First-principles data

At the r2SCAN meta-GGA level, Zr₃NbPd₂ (P4/mmm, no. 123) shows a states at the Fermi level of 0.90 per eV per atom.
At the r2SCAN meta-GGA level, Mn₂CoSi (Pmmm, no. 47) shows a states at the Fermi level of 0.40 per eV per atom.
At the r2SCAN meta-GGA level, TiFe6Ga (P4/mmm) shows a states at the Fermi level of 0.43 per eV per atom.
According to r2SCAN meta-GGA, PuRhBi (Pnma) has a states at the Fermi level of 0.65 per eV per atom.
At the r2SCAN meta-GGA level, LiYPb₂ (P4/mmm, no. 123) shows a states at the Fermi level of 0.39 per eV per atom.
At the r2SCAN meta-GGA level, Y₅Zn₂Ga (I4/mcm, no. 140) shows a states at the Fermi level of 0.66 per eV per atom.
At the r2SCAN meta-GGA level, ZrCoP (Pnma) shows a states at the Fermi level of 0.14 per eV per atom.
At the r2SCAN+rVV10 level, Ag2MnAlTe4 (I-4) shows a states at the Fermi level of 0.39 per eV per atom.
According to r2SCAN meta-GGA, Ta₄PtSi (P4/mcc, no. 124) has a states at the Fermi level of 0.87 per eV per atom.
At the r2SCAN meta-GGA level, NiRh₅Se₈ (F-43m, no. 216) shows a states at the Fermi level of 0.61 per eV per atom.
At the r2SCAN meta-GGA level, Ba4AgBi (C2/c) shows a states at the Fermi level of 0.70 per eV per atom.
At the r2SCAN meta-GGA level, Y4ZnPSe2 (P2/m) shows a states at the Fermi level of 0.57 per eV per atom.